Calculated properties

formula & space group & case & method & remark & formation energy for E_F in the middle of the band gap [eV] \\
\hline
GaAl₂As₃ & No. 9 & V_{Al} defect, Wyckoff position 4a at (0.5, 0.08, 0.5), chemical potentials most favourable to the defect & r²SCAN with HSE06 band edges & further charges may be stable & 2.56 \\